Simulation summary

Compound & System & Method & Remark & Result \\
\hline
hydrolysis of Si(OSiH₃)₂(OH)-NHSiH₃ (a SiON cluster model) at the Si-N bond by liquid water & 3 further explicit waters, in pure water, associative path & PBE0-D3(BJ)/SMD//B3LYP-D4 & this method missed its lab check; in ωB97M-V/SMD it lies below a neighboring minimum, so is no barrier from that side & free energy of the hydrogen-transfer transition state TS2 with respect to the isolated reactants at 25 °C 74.6 kJ mol⁻¹; Gibbs free energy of TS3 (H transfer) relative to the separated reactants at 25 °C 71.0 kJ mol⁻¹; ΔG(TS4) vs. separated reactants (Si–N cleavage, 25 °C) 27.7 kJ mol⁻¹ \\
the aqueous cleavage of the Si-O bond of SiF2-O in the ring SiF2O(SiH2O)2 (a cluster model of strained SiO2) by HF with H3O⁺ & 3 further explicit waters, etchant at 1 mol/L, its parts already together, associative path & ωB97M-V/SMD//B3LYP-D4 & this method missed its lab check; in ωB97M-V/SMD it lies below a neighboring minimum, so is no barrier from that side & free energy of the hydrogen-transfer transition state TS2 with respect to the isolated reactants at 25 °C 37.6 kJ mol⁻¹; Gibbs energy ΔG of the Si–O bond-breaking transition state TS3 at 25 °C referenced to infinitely separated reactants 32.3 kJ mol⁻¹ \\
aqueous oxidation of the Si-Si bond of SiF-Si at a corner of a ten-atom cage cut from silicon and capped with H, as on a (111) face (a cluster model of silicon) by HO2⁻ & 3 further explicit waters, etchant at 1 mol/L, multistep oxidation & PBE0-D3(BJ)/SMD//B3LYP-D4 & this method missed its lab check; no saddle was found, so a constrained structure stands in for it & G(TS2) − G(separated reactants) for the Si–Si bond-breaking step at 25 °C 22.7 kJ mol⁻¹ \\
Si-Si cleavage by F⁻(aq) in SiGe modeled as the SiH(GeH₃)₂-SiH₃ cluster & 3 further explicit waters, etchant at 1 mol/L, associative path & ωB97M-V/SMD//B3LYP-D4 & this method missed its lab check; no saddle was found, so a constrained structure stands in for it & G(TS2) − G(separated reactants) for the Si–Si bond-breaking step at 25 °C 101.1 kJ mol⁻¹ \\
the aqueous cleavage of the Si-N bond of Si(NH2)3-NHSiH3 (a cluster model of silicon nitride) by HF with H3PO4 & 3 further explicit waters, etchant at 1 mol/L, its parts already together, associative path & PBE0-D3(BJ)/SMD//B3LYP-D4 & this method missed its lab check; in ωB97M-V/SMD it lies below a neighboring minimum, so is no barrier from that side & free energy of the hydrogen-transfer transition state TS2 with respect to the isolated reactants at 25 °C -84.1 kJ mol⁻¹; G(TS4) − G(separated reactants) for H transfer at 25 °C -101.0 kJ mol⁻¹ \\
Si–O bond scission by HF(aq) at Si(OH)₂-O in the Si(OH)₂O(SiH₂O)₂ ring model of strained SiO₂ & 3 further explicit waters, etchant at 1 mol/L, associative path & ωB97M-V/C-PCM//B3LYP-D4 & this method missed its lab check; in ωB97M-V/SMD it lies below a neighboring minimum, so is no barrier from that side & G(TS2) − G(separated reactants) for Si–O bond breaking with H transfer at 25 °C 50.0 kJ mol⁻¹ \\
wet-etch step in which HCl in water breaks the Si-O bond of the SiO₂ cluster model SiF₃-OSi(OH)₃ & 3 further explicit waters, etchant at 1 mol/L, its parts already together, associative path & ωB97M-V/C-PCM//B3LYP-D4 & this method missed its lab check; in ωB97M-V/SMD it lies below a neighboring minimum, so is no barrier from that side & free energy of the hydrogen-transfer transition state TS2 with respect to the isolated reactants at 25 °C 59.3 kJ mol⁻¹ \\
OH⁻-induced Ge–Ge cleavage of Ge(GeH₃)F₂-GeH₃ in water (cluster model for Ge) & 3 further explicit waters, etchant at 1 mol/L, associative path & ωB97M-V/SMD//B3LYP-D4 & this method missed its lab check; no saddle was found, so a constrained structure stands in for it & G(TS2) − G(separated reactants) for the Ge–Ge bond-breaking step at 25 °C 53.0 kJ mol⁻¹ \\
Si–N bond cleavage by HF at Si(NH₂)₂-NH in the Si(NH₂)₂NH(SiH₂NH)₃ ring (silicon nitride cluster model) in aqueous solution & 3 further explicit waters, etchant at 1 mol/L, associative path & LC-ωPBE-D3(BJ)/SMD//B3LYP-D4 & this method missed its lab check; in ωB97M-V/SMD it lies below a neighboring minimum, so is no barrier from that side & Gibbs energy ΔG at 25 °C of transition state 2 (2 hydrogen transfers) referenced to infinitely separated reactants 4.5 kJ mol⁻¹; ΔG(TS4) vs. separated reactants (Si–N cleavage, 25 °C) 6.1 kJ mol⁻¹ \\
wet-etch step in which HF in water breaks the Si-O bond of the SiO₂ cluster model Si(OH)₃-OSiH₃ & 3 further explicit waters, etchant at 1 mol/L, associative path & PBE0-D3(BJ)/SMD//B3LYP-D4 & this method missed its lab check; in ωB97M-V/SMD it lies below a neighboring minimum, so is no barrier from that side & free energy of the hydrogen-transfer transition state TS2 with respect to the isolated reactants at 25 °C 40.1 kJ mol⁻¹; Gibbs energy ΔG of the Si–O bond-breaking transition state TS3 at 25 °C referenced to infinitely separated reactants 44.7 kJ mol⁻¹ \\
the aqueous cleavage of the Si-O bond of Si(OH)3-OH by NH3 & 3 further explicit waters, etchant at 1 mol/L, associative path & LC-ωPBE-D3(BJ)/SMD//B3LYP-D4 & this method missed its lab check; in ωB97M-V/SMD it lies below a neighboring minimum, so is no barrier from that side & Gibbs energy ΔG at 25 °C of transition state 2 (2 hydrogen transfers) referenced to infinitely separated reactants 101.1 kJ mol⁻¹; ΔG(TS3, Si–O cleavage + H transfer) vs. separated reactants at 25 °C 107.8 kJ mol⁻¹ \\
aqueous Si–N cleavage of the SiF₃-NH₂ cluster model of SiN_x with water as the reactant and H₃PO₄ as the promoter & 3 further explicit waters, etchant at 1 mol/L, associative path & LC-ωPBE-D3(BJ)/SMD//B3LYP-D4 & this method missed its lab check; in ωB97M-V/SMD it lies below a neighboring minimum, so is no barrier from that side & Gibbs energy ΔG at 25 °C of transition state 2 (2 hydrogen transfers) referenced to infinitely separated reactants 19.0 kJ mol⁻¹ \\
aqueous cleavage of the Si-O bond of SiF2-O in the ring SiF2O(SiH2O) (a cluster model of strained SiO2) by acid hydrolysis with H3O⁺ & 3 further explicit waters, etchant at 1 mol/L, associative path & LC-ωPBE-D3(BJ)/SMD//B3LYP-D4 & this method missed its lab check; in ωB97M-V/SMD it lies below a neighboring minimum, so is no barrier from that side; probably too high, as the hydronium must stay beside the bond & G(TS2) − ΣG(isolated reactants) for Si–O bond breaking with 2 H transfers at 25 °C -6.1 kJ mol⁻¹ \\
the aqueous cleavage of the Ge-Ge bond of Ge(GeH3)2F-GeH3 (a cluster model of germanium) by F⁻ & 3 further explicit waters, etchant at 1 mol/L, associative path & r²SCAN-D4/SMD//B3LYP-D4 & this method missed its lab check; the vibrations don't confirm a saddle & Gibbs energy of the second transition state relative to the separated reactants (Ge-O forms and Ge-Ge breaks, 25 °C) 119.2 kJ/mol \\
the aqueous cleavage of the Si-N bond of Si(OH)3-NH2 (a cluster model of silicon nitride) by F⁻ & no further explicit waters, etchant at 1 mol/L, associative path & ωB97M-V/SMD//B3LYP-D4 & this method missed its lab check; in ωB97M-V/SMD it lies below a neighboring minimum, so is no barrier from that side; with so few waters the separated reactants lie too high, so the etchant seems too reactive & relative free energy of TS2 at 25 °C (Si-N cleavage, separated reactants taken as zero) -23.5 kJ mol⁻¹ \\
aqueous cleavage of the Si-O bond of Si(CH2SiH3)(OH)2-OSiH3 (a cluster model of a low-k film or a silane's monolayer) by HF & 3 further explicit waters, etchant at 1 mol/L, associative path & ωB97M-V/C-PCM//B3LYP-D4 & this method missed its lab check; in ωB97M-V/SMD it lies below a neighboring minimum, so is no barrier from that side & free energy of the hydrogen-transfer transition state TS2 with respect to the isolated reactants at 25 °C 54.3 kJ mol⁻¹; Gibbs energy ΔG of the Si–O bond-breaking transition state TS3 at 25 °C referenced to infinitely separated reactants 39.0 kJ mol⁻¹ \\